When Mo on Sn's site in rutile SnO2 (P42/mnm) is calculated with HSE06, the Mo–O nearest-neighbour bond length for charge +2 is 1.90 Å, the off-center distance of the Mo dopant, charge state +2 is 0.00 Å, the Mo–O nearest-neighbour bond length for charge +1 is 1.95 Å, the off-center distance of the Mo dopant, charge state +1 is 0.00 Å, the Mo–O nearest-neighbour bond length for charge 0 is 2.01 Å and the off-center distance of the Mo dopant, charge state 0 is 0.00 Å.
When molybdenum replacing lead (Mo(Pb)) in Pb2ZrTiO6 (R3m, No. 160) (on the 3a site with 9 O neighbours at a mean 2.77 Å) is calculated with HSE06, the Mo–O nearest-neighbour bond length for charge -1 is 2.11 Å, the off-center distance of the Mo dopant, charge state -1 is 1.43 Å, the Mo–O nearest-neighbour bond length for charge -2 is 2.11 Å, the off-center distance of the Mo dopant, charge state -2 is 1.39 Å, the Mo–O nearest-neighbour bond length for charge -4 is 2.14 Å and the off-center distance of the Mo dopant, charge state -4 is 1.41 Å.
We ran HSE06 on molybdenum replacing hafnium (Mo(Hf)) in monoclinic HfO2 and found that its Mo–O nearest-neighbour bond length for charge -1 is 2.01 Å and its off-center distance of the Mo dopant, charge state -1 is 0.22 Å.
When Mo on Si's site in HfSiO4 (I41/amd) is calculated with r2SCAN, the Mo–O nearest-neighbour bond length for charge +2 is 1.75 Å, the off-center distance of the Mo dopant, charge state +2 is 0.00 Å, the Mo–O nearest-neighbour bond length for charge +1 is 1.80 Å, the off-center distance of the Mo dopant, charge state +1 is 0.00 Å, the Mo–O nearest-neighbour bond length for charge 0 is 1.85 Å and the off-center distance of the Mo dopant, charge state 0 is 0.00 Å.
We ran r2SCAN on molybdenum replacing lithium (Mo(Li)) in ferroelectric LiTaO3 (R3c, No. 161) and found that its Mo–O nearest-neighbour bond length for charge +2 is 2.10 Å, its off-center distance of the Mo dopant, charge state +2 is 0.18 Å, its Mo–O nearest-neighbour bond length for charge +1 is 2.13 Å, its off-center distance of the Mo dopant, charge state +1 is 0.37 Å, its Mo–O nearest-neighbour bond length for charge -1 is 2.18 Å and its off-center distance of the Mo dopant, charge state -1 is 0.46 Å.
When molybdenum replacing titanium (Mo(Ti)) in rutile TiO2 is calculated with DD-RSH-CAM, the Mo–O nearest-neighbour bond length for charge +2 is 1.86 Å, the off-center distance of the Mo dopant, charge state +2 is 0.02 Å, the Mo–O nearest-neighbour bond length for charge +1 is 1.88 Å, the off-center distance of the Mo dopant, charge state +1 is 0.02 Å, the Mo–O nearest-neighbour bond length for charge 0 is 1.98 Å and the off-center distance of the Mo dopant, charge state 0 is 0.00 Å.
We ran DD-RSH-CAM on Mo on Ti's site in tetragonal PbTiO3 (P4mm) and found that its Mo–O nearest-neighbour bond length for charge +2 is 1.69 Å, its off-center distance of the Mo dopant, charge state +2 is 0.15 Å, its Mo–O nearest-neighbour bond length for charge +1 is 1.69 Å, its off-center distance of the Mo dopant, charge state +1 is 0.09 Å, its Mo–O nearest-neighbour bond length for charge 0 is 1.82 Å and its off-center distance of the Mo dopant, charge state 0 is 0.16 Å.
When molybdenum replacing tantalum (Mo(Ta)) in B-Ta2O5 is calculated with r2SCAN, the Mo–O nearest-neighbour bond length for charge 0 is 1.73 Å, the off-center distance of the Mo dopant, charge state 0 is 0.04 Å, the Mo–O nearest-neighbour bond length for charge -1 is 1.85 Å, the off-center distance of the Mo dopant, charge state -1 is 0.07 Å, the Mo–O nearest-neighbour bond length for charge -2 is 1.95 Å and the off-center distance of the Mo dopant, charge state -2 is 0.11 Å.
We ran DD-RSH-CAM on Mo on Ge's site in rutile GeO2 (P42/mnm) and found that its Mo–O nearest-neighbour bond length for charge +2 is 1.86 Å, its off-center distance of the Mo dopant, charge state +2 is 0.00 Å, its Mo–O nearest-neighbour bond length for charge +1 is 1.92 Å, its off-center distance of the Mo dopant, charge state +1 is 0.00 Å, its Mo–O nearest-neighbour bond length for charge 0 is 1.97 Å and its off-center distance of the Mo dopant, charge state 0 is 0.00 Å.
When Mo on In's site in bixbyite In2O3 (Ia-3) (on the 24d site with 6 O neighbours at a mean 2.19 Å) is calculated with DD-RSH-CAM, the Mo–O nearest-neighbour bond length for charge +3 is 1.82 Å, the off-center distance of the Mo dopant, charge state +3 is 0.08 Å, the Mo–O nearest-neighbour bond length for charge +2 is 1.86 Å, the off-center distance of the Mo dopant, charge state +2 is 0.04 Å, the Mo–O nearest-neighbour bond length for charge +1 is 2.00 Å and the off-center distance of the Mo dopant, charge state +1 is 0.02 Å.
When molybdenum replacing scandium (Mo(Sc)) in C-type Sc2O3 (on the 8a site with 6 O neighbours at a mean 2.12 Å) is calculated with r2SCAN, the Mo–O nearest-neighbour bond length for charge +3 is 1.92 Å, the off-center distance of the Mo dopant, charge state +3 is 0.01 Å, the Mo–O nearest-neighbour bond length for charge +1 is 2.04 Å, the off-center distance of the Mo dopant, charge state +1 is 0.00 Å, the Mo–O nearest-neighbour bond length for charge 0 is 2.13 Å and the off-center distance of the Mo dopant, charge state 0 is 0.00 Å.